Computed values

## freestanding Hf0.5Zr0.5O2 membrane with (111) faces and 2 cation layers, derived from the polar oIII polymorph (Pca2_1), Ps along c, interleaved Hf and Zr atomic layers, each surface carrying 4 H2O and the positive one donating 1 H⁺ to the negative one, counts per 45 Å² cell
HSE06 on r²SCAN+rVV10 geometries results
remark: not checked against measurements; the lowest empty level may be a vacuum state; some molecules are loosely bound and turn easily; sensitive to the arrangement of H; the k-mesh can miss a band edge
electron affinity (polarization's positive face): 1.64 eV
electron affinity (polarization's negative face): 0.57 eV
computed band gap (counting any surface states): 5.35 eV

## a free-standing (100) film of 3 cation layers cut from antipolar orthorhombic (Pbca) HfO2, indexed on a 10.0 × 5.2 × 5.0 Å cell, bare
one-shot HSE06 on r²SCAN+rVV10 orbitals and geometries results
remark: not checked against measurements; it may have no barrier to the lower form; only metastable; the k-mesh can miss a band edge
electron affinity (from the bulk band edge, face with the higher vacuum level): 2.67 eV
electron affinity (from the bulk band edge, face with the lower vacuum level): 2.43 eV

## free-standing ZrO2 slab (parent phase: antipolar orthorhombic Pbca, orientation: (100), cation layers: 6), Miller indices referred to a 10.1 × 5.3 × 5.1 Å cell, 2 NH3 adsorbed per 27 Å² surface cell on each side
one-shot HSE06 on r²SCAN+rVV10 orbitals and geometries results
remark: not checked against measurements; sensitive to the arrangement of H; the k-mesh can miss a band edge
electron affinity (from the bulk band edge, mean of both faces): -0.17 eV